We ran r2SCAN on GaAl3N3As (P3m1) (-0.8% biaxial strain in the (0001) plane) and found that its DOS near E_F (about ±0.2 eV) is 0.099 states/eV per atom and its E_strain is 1.677 meV atom⁻¹.

When the titanium niobium molybdenum carbide TiNb3Mo2C3 (P3m1) is calculated with HSE06, the DOS near E_F (about ±0.2 eV) is 0.407 states/eV per atom.

We ran PBEsol+SOC on intermetallic CoCu5 (P4/mmm) (same cell size and shape as CoPt5) and found that its DOS near E_F (about ±0.2 eV) is 0.749 states/eV per atom, its largest local magnetic moment (spin contribution) is 1.876 μ_B and its highest atom-resolved orbital moment m_L in absolute value is 0.151 μ_B.

We ran LDA on GaAl4N2As3 (R3m) and found that its DOS near E_F (about ±0.2 eV) is 0.064 states/eV per atom.

We ran LDA on intermetallic W7Cu (C2/m) and found that its DOS near E_F (about ±0.2 eV) is 0.503 states/eV per atom.

We ran r2SCAN on intermetallic V4MoAl (P4/mmm) (external pressure of 2 GPa) and found that its DOS near E_F (about ±0.2 eV) is 0.768 states/eV per atom.

We ran HSE06 on the terbium copper phosphide TbCuP2 (I-4m2) and found that its DOS near E_F (about ±0.2 eV) is 0.191 states/eV per atom, its spin polarization around the Fermi energy is 3.07 % and its largest local magnetic moment (spin contribution) is 6.041 μ_B.

When Y2HfN3 (P-3m1) is calculated with r2SCAN, the DOS near E_F (about ±0.2 eV) is 0.180 states/eV per atom, the ħω_p (directional average) is 5.188 eV, the intraband plasma frequency ω_p (E ∥ ab) is 5.453 eV, the ω_p ∥ c is 4.611 eV, the ρ × λ (directional average) is 16.33 10⁻¹⁶ Ω m² and the ρ_0λ within the basal plane is 14.87 10⁻¹⁶ Ω m².

We ran LDA on the vanadium molybdenum niobium carbide VMoNbC3 (Imm2) and found that its DOS near E_F (about ±0.2 eV) is 0.546 states/eV per atom.

We ran SOGGA11 on the strontium iron fluoride SrFeF6 (R-3) (remark: doubtful: the average over energy may be far from the value at the Fermi level itself, and can even change the other way) and found that its DOS near E_F (about ±0.2 eV) is 1.012 states/eV per atom.

When Cu3SbSe4 (P-43m) is calculated with r2SCAN, the DOS near E_F (about ±0.2 eV) is 0.305 states/eV per atom.

When the magnesium niobium iodide MgNbI4 (R-3m) is calculated with PBEsol+SOC, the DOS near E_F (about ±0.2 eV) is 0.471 states/eV per atom.

When intermetallic YAg2Al3 (P6/mmm) is calculated with TPSS, the DOS near E_F (about ±0.2 eV) is 0.260 states/eV per atom.

We ran AM05 on Hf2Ti2CN3 (Pmmm) (same cell size and shape as Hf2Zr2CN3) and found that its DOS near E_F (about ±0.2 eV) is 0.379 states/eV per atom.

We ran vdW-DF-cx on intermetallic Ti2NbAl5 (Pmmm) and found that its DOS near E_F (about ±0.2 eV) is 0.431 states/eV per atom.

We ran r2SCAN on intermetallic TiMoRu3Co3 (P4mm) and found that its DOS near E_F (about ±0.2 eV) is 1.078 states/eV per atom.